Computed values

Task: estimate the DFT (r2SCAN) result for wurtzite AlN with Ga on 16.7% of the cation sites and Gd on 16.7% of the cation sites (stress-free, one quasi-random Al32Ga8Gd8N48 cell).
Answer: static relative permittivity ε_r normal to c at constant strain 9.80 and κ_33 (static, fixed strain) 11.63

Task: estimate the DFT-PBEsol result for wurtzite ZnO with Be on 25% of the cation sites ((0001) film at +3% biaxial strain, one quasi-random Zn36Be12O48 cell) (remark: not checked against measurements).
Answer: static relative permittivity ε_r normal to c at constant strain 10.44 and κ_33 (static, fixed strain) 11.06

Q: What does r2SCAN+rVV10 give for wurtzite GaN with Sc on 16.7% of the cation sites ((0001) film at -1% biaxial strain, one quasi-random Ga40Sc8N48 cell) (remark: not checked against measurements)?
A: The static relative permittivity ε_r normal to c at constant strain is 9.91 and the κ_33 (static, fixed strain) is 11.38.

Q: What does hybrid DFT (HSE06) give for wurtzite-structure BeO (under no external stress) (remark: not checked against measurements)?
A: The static relative permittivity ε_r normal to c at constant strain is 6.66, the κ_33 (static, fixed strain) is 7.45, the ordinary component of the high-frequency dielectric tensor, E ⊥ c is 2.93 and the ion-clamped dielectric constant parallel to c is 2.98.